Simulation summary

1. Cd2Pb2SeS3 in C2, No. 5, constrained to the Cd2Hg2SeS3 lattice: HSE06 hybrid DFT calculated Eg^dir 1.483 eV
2. HfPt2Ag in I4/mmm, No. 139: r2SCAN meta-GGA (remark: without LO-TO splitting) top zone-centre optical mode 173 cm⁻¹
3. LaTaNi2Ge2 in P-3m1, No. 164: r2SCAN meta-GGA electronic DOS in a window of about ±0.2 eV centered on the Fermi energy 0.703 states/eV per atom, direction-averaged Drude plasma frequency 3.219 eV, ωp (basal plane) 3.645 eV, ωp ∥ c 2.122 eV, directionally averaged resistivity–mean free path product 15.62 10⁻¹⁶ Ω m², ab-plane ρ × λ 13.42 10⁻¹⁶ Ω m²
4. 3R-NbS2, ε_biax = +0.5% in the (0001) plane: r2SCAN meta-GGA calculated energy gap 0.00 eV [observed: unstrained NbS2 (phase not stated): band gap = 0 eV (a metal, no gap)]
5. Sc2Si4O11 in P-1, No. 2: r2SCAN+D3(BJ) calculated density 2.588 g/cm^3, average nearest-neighbor distance ⟨dNN⟩ 1.663 Å, a 5.286 Å, lattice parameter b 5.289 Å, c-axis length 9.842 Å, Sc-site bond length averaged over the 5 nearest neighbours 2.004 Å
6. Cr2IrAu5 in I4/mmm: DFT-LDA (remark: doubtful: it includes the strain energy of another functional's geometry) formation energy from the elements 0.25 eV atom⁻¹
7. MgLaScIn in F-43m: SG4 electronic DOS in a window of about ±0.2 eV centered on the Fermi energy 0.789 states/eV per atom, average Fermi velocity 2.620 10⁵ m/s, shear modulus (VRH average) 28.79 GPa, E_VRH 73.31 GPa, elastic constant C11 68.23 GPa, elastic constant C12 46.65 GPa
8. Cs2AgRhH6 in P-3m1, No. 164: LAK harmonic average of the effective mass of holes over crystal directions 1.760 m₀
9. SbAsN2O2 in P1, No. 1: HSE06 hybrid DFT calculated energy gap 3.20 eV
10. Ag2Al2Se3Te in C2, No. 5, ε_biax = -1% in the (001) plane: HSE06 hybrid DFT calculated Eg^dir 2.218 eV
11. Eu4Pt in P2/m, No. 10: GGA-PBEsol formation energy from the elements -0.43 eV atom⁻¹
12. Mo2CrS2Se4 in P3m1, -1% biaxial strain in the (0001) plane: DFT-LDA (remark: not the ground state; doubtful) E_strain 2.904 meV/atom, ⟨σ∥⟩ (tension positive) -2.555 GPa
13. PtSeTe in C2/m, No. 12: r2SCAN+D3(BJ) V/N 23.2 Å³ per atom
14. Zr2CuHg in P4/mmm, No. 123: HSE06 hybrid DFT lowest zone-center optical phonon frequency (negative if imaginary) 80.75 cm⁻¹
15. Tl2CdGeS4 in I-42m, No. 121: TPSSh V/N 24.8 Å³ per atom
16. fcc Pd, ε_biax = +1.5% in the (111) plane: r2SCAN meta-GGA a 3.928 Å, calculated density 11.67 g/cm^3, average nearest-neighbor distance ⟨dNN⟩ 2.749 Å, shortest Pd nearest-neighbour distance 2.749 Å, distance from palladium to the furthest atom in its first coordination sphere 2.805 Å, out-of-plane strain normal to (111) -1.561 % [observed: unstrained Pd (Fm-3m): density = 12.02 g/cm³ (at STP); unstrained Pd (fcc, Fm-3m): a = 3.881 Å (298 K)]